Calculated properties

- bare Ge(100), with buckled dimers (p(2×2)), reaction WF5* → WF4* + F* (further dissociation; following WF6 → WF5* + F*; the grafted W is bonded to one Ge of the surface), 1.28 nm² simulation cell: r2SCAN+rVV10 new F-Ge bond length in the product 1.76 Å